Computed values

crystal  symmetry  case  functional  remark  result
K5HBr4  R-3m  -  HSE06  -  energy of formation -1.57 eV/atom
Zn₂SnGeAsSb₃  P1  at a pressure of 1 GPa  PBEsol  -  longest distance from Sb to its first shell of neighbours 2.806 Å; change in volume -1.781 %
ScTi₂AlO₆  R3  lattice fixed to that of ScTi₂VO₆  PBEsol+DMFT  -  largest lasting moment of a d shell in the paramagnet 0.918 μB; largest instantaneous moment of a d shell 1.327 μB
Li₄MnVAs₃O₁₂  P1  -  SOGGA  -  computed band gap 0.00 eV
Pb₂NbIrO₆  Fm3̄m  -  BLYP  doubtful  hole mass (harmonic mean over directions) 1.766 m_e
In5GaP6  P3m1  -1% biaxial strain in the (0001) plane  r²SCAN  -  energy relative to the unstrained cell 2.590 meV/atom; mean in-plane stress, positive in tension -1.612 GPa
Al2Ga2Sb3As  P3m1  -  TASK  -  onset of strong absorption (10 per μm) 2.665 eV; reflectance at 589 nm 29.92 %; refractive index at 589 nm 3.406; extinction coefficient at 589 nm 0.168; refractive index at 193 nm 1.369; extinction coefficient at 193 nm 2.712
GaIn₂N₃  Imm2  -  TASK  -  hole mass (harmonic mean over directions) 0.227 m_e; median energy of the optical transitions 6.591 eV
La5CoSn  P4/mmm  -3.6% biaxial strain in the (001) plane  MACE-MPA-0 (machine-learned potential)  -  volume 28.4 Å³/atom
Ti2InGa  P4/mmm  -  RPA@r2SCAN  -  energy of formation -0.37 eV/atom
Ti₂W₂N₃  I4/mmm  -  SOGGA  -  energy of formation -1.18 eV/atom
Li7VO6  R3  -  rVV10  -  hole mass (harmonic mean over directions) 1.077 m_e
Zr₃NbIn₂C₂  P3m1  -  SevenNet-l3i5 (machine-learned potential)  -  shear modulus (Hill average) 53.51 GPa; Young's modulus (Hill average) 139.4 GPa; elastic constant C11 193.8 GPa; elastic constant C12 80.47 GPa; elastic constant C13 79.56 GPa; elastic constant C33 191.6 GPa
NaAlSiS₄  I4̄  -  HSE06  doubtful: two programs disagree under PBEsol  mean electron mass 0.86 m_e
CuGeF₄  C2/c  -  r²SCAN  -  net moment 0.17 μB/atom
WPtNi6  P4/mmm  -  HSEsol  -  volume 11.3 Å³/atom